Computed values

According to r2SCAN+U, VCrSr2O6 [Fm-3m, cubic] has a mean electron effective mass of 0.94 electron masses.
At the DFT-r2SCAN level, Sn2Al3RhSc3 [P-62m, hexagonal] shows an interband ε2 (0.5 eV) of 14, an interband ε2 (0.75 eV) of 14, an interband ε2 (1 eV) of 22, an interband ε2 (1.25 eV) of 19, an interband ε2 (1.5 eV) of 21 and an interband ε2 (2 eV) of 17.
According to DFT-r2SCAN, Al4Au4Ba [I4/m, tetragonal] has a field gradient Vzz (Ba) of 10.8 ×10²¹ V/m², a field gradient's asymmetry (Ba) of 0.00, a quadrupole coupling size (Ba) of 61.9 MHz, a highest NQR line (Ba) of 30.9 MHz, a field gradient Vzz (Al) of 1.34 ×10²¹ V/m² and a field gradient's asymmetry (Al) of 0.85.
At the DFT-r2SCAN level, Zn2IrBa2 [C2/m, monoclinic] shows an elastic constant (C44) of 15.3 GPa, an elastic constant (C55) of 15.8 GPa, an elastic constant (C66) of 15.3 GPa, an elastic constant (C15) of -1.4 GPa, an elastic constant (C25) of -2.5 GPa and an elastic constant (C35) of -2.7 GPa.
According to r2SCAN+rVV10, C5H3CoN8NaO2 [C2/c, monoclinic] has a field gradient Vzz (Na) of -0.70 ×10²¹ V/m², a field gradient's asymmetry (Na) of 0.59, a quadrupole coupling size (Na) of 1.76 MHz, a highest NQR line (Na) of 0.929 MHz, a field gradient Vzz (Co) of -10.2 ×10²¹ V/m² and a field gradient's asymmetry (Co) of 0.30.
According to r2SCAN+rVV10, BiLa5Te4 [I4/mmm, tetragonal] has a resistivity times mean free path along worst axis of 22.4 ×10⁻¹⁶ Ω m².
At the DFT-r2SCAN level, Pt5Co24 [I-43m, cubic] shows a sizes of spin moments (with spin-orbit coupling, Co) of 1.99 μB, a sizes of spin moments (with spin-orbit coupling, Pt) of 0.30 μB and a net spin moment (with spin-orbit coupling) of 46.12 μB per formula unit.
According to r2SCAN+rVV10, GaPbRbSe3 [Cmcm, orthorhombic] has a calculated least direct gap of 1.20 eV and a calculated band gap with spin-orbit coupling of 0.91 eV.
According to DFT-r2SCAN, OsTl3K2O6 [C2/m, monoclinic] has a calculated band gap of 0.0 eV.
At the DFT-r2SCAN level, Y2CaS3 [P-3m1, trigonal] shows a mean Bader basin volume (Ca) of 13.1 Å³, a mean Bader basin volume (Y) of 15.4 Å³ and a mean Bader basin volume (S) of 28.7 Å³.
According to r2SCAN shifted to the HSE06 gap, OsRb5O6 [C2/m, monoclinic] has a refractive index at 589 nm (at 37° from a) of 1.50, a refractive index at 589 nm (at 44° from b) of 1.79 and a refractive index at 589 nm (at 53° from a) of 1.91.
According to DFT-r2SCAN, PdRb2F5 [P4/mmm, tetragonal] has an electron mass (along c) of 0.25 m_e.
At the r2SCAN+rVV10 level, NpK2GeS4 [P2/m, monoclinic] shows a net magnetic moment of 0.0 μB per atom.
According to DFT-r2SCAN, La8RuCu2 [C2/m] has an electrons per atom (filled shells, La 5d) of 2.3, a band centre from the Fermi level (filled shells, La 5d) of -1.30 eV, an electrons per atom (filled shells, La 4f) of 0.1, a band centre from the Fermi level (filled shells, La 4f) of -1.17 eV, an electrons per atom (filled shells, Ru 4d) of 7.3 and a band centre from the Fermi level (filled shells, Ru 4d) of -2.06 eV.
At the DFT-r2SCAN level, V4Mo5 [C2/m] shows an absorption of a small sphere in water (400 to 700 nm) of 10 μm²/μm³ and an absorption of a small sphere in water (700 to 1350 nm) of 3.7 μm²/μm³.
According to DFT-r2SCAN, AuCu3-type Pt3Y has a nearest neighbours (Y–Pt) of 2.90 Å.
According to DFT-HSE06, C20H20Cl2MnN4O2 [P-1, triclinic] has a calculated least direct gap of 2.76 eV.
According to r2SCAN+rVV10, Sc2Ra3S6 [I4/mmm, tetragonal] has a distance to the next valence band of 0.07 eV.
According to r2SCAN+rVV10, Pd2La2Se [R-3m, rhombohedral] has a nearest neighbours (Pd–Pd) of 2.65 Å, a nearest neighbours (La–Pd) of 2.95 Å and a nearest neighbours (La–Se) of 3.18 Å.
At the DFT-r2SCAN level, Al2TbGe2 [P-3m1, trigonal] (remark: metallic, and in good metals electrons carry most of the heat) shows an electronic thermal conductivity by Wiedemann Franz at 300 K of 40 W/(m K), a bulk over shear modulus of 1.95, a longitudinal sound speed of 4.82 km/s, a transverse sound speed of 2.66 km/s, a mean sound speed of 2.97 km/s, a Debye temperature of 322 K and a minimum lattice thermal conductivity of 0.75 W/(m K).
At the DFT-r2SCAN level, Pt4Pd4Mn [I4/mmm, tetragonal] shows a mean interband ε2 from 800 to 2500 nm of 53.
At the DFT-r2SCAN level, Ni6SiAs [P4/mmm, tetragonal] shows an interband ε2 (0.5 eV) of 38, an interband ε2 (0.75 eV) of 25, an interband ε2 (1 eV) of 40, an interband ε2 (1.25 eV) of 53, an interband ε2 (1.5 eV) of 58 and an interband ε2 (2 eV) of 27.
At the DFT-r2SCAN level, Ag4TiSc5 [P4/mmm, tetragonal] shows a calculated band gap of 0.0 eV.
According to DFT-r2SCAN, NaCaBiF6 [P3] has a field gradient Vzz (Na) of 1.41 ×10²¹ V/m², a field gradient's asymmetry (Na) of 0.00, a quadrupole coupling size (Na) of 3.54 MHz, a highest NQR line (Na) of 1.77 MHz, a field gradient Vzz (Ca) of -0.46 ×10²¹ V/m² and a field gradient's asymmetry (Ca) of 0.00.
According to DFT-HSE06, AgPbCuO4 [Imma] has a calculated least direct gap of 1.32 eV, a calculated band gap with spin-orbit coupling of 0.84 eV and a calculated least direct gap with spin-orbit coupling of 1.33 eV.
According to r2SCAN+U, VPO4·H2O [C2/c, monoclinic] has an electron mass (at 18° from a) of 2.6 m_e, an electron mass (along b) of 4.4 m_e and an electron mass (at 18° from the normal to the ab plane) of 24 m_e.
At the DFT-r2SCAN level, Ba3Pb2B3O9Br [C222_1, orthorhombic] shows an elastic constant (C11) of 76.1 GPa, an elastic constant (C12) of 31.4 GPa, an elastic constant (C13) of 43.5 GPa, an elastic constant (C22) of 84.0 GPa, an elastic constant (C23) of 39.1 GPa and an elastic constant (C33) of 87.2 GPa.
At the GW (G₀W₀@r2SCAN) level, Sn6SiO8 [F-43m, cubic] shows a calculated band gap of 2.9 eV.
According to r2SCAN+U, CuLi3B3O7 [P-1, triclinic] has an energy above hull of 24 meV/atom and a density of 2.82 g/cm³.
According to DFT-r2SCAN, Al5CoMg [P4/mmm, tetragonal] has an electrons per atom (filled shells, Co 3d) of 8.1, a band centre from the Fermi level (filled shells, Co 3d) of -2.03 eV, an electrons per atom (filled shells, Al 3p) of 2.3 and a band centre from the Fermi level (filled shells, Al 3p) of -3.86 eV.
According to DFT-r2SCAN, Mn2Ta9S6 [P-62m] has a field gradient Vzz (Mn) of 5.38 ×10²¹ V/m², a field gradient's asymmetry (Mn) of 0.05, a quadrupole coupling size (Mn) of 42.9 MHz and a highest NQR line (Mn) of 12.9 MHz.
At the r2SCAN+U level, CoFe5P6O24 [R3, rhombohedral] shows a net magnetic moment of 0.0 μB per atom.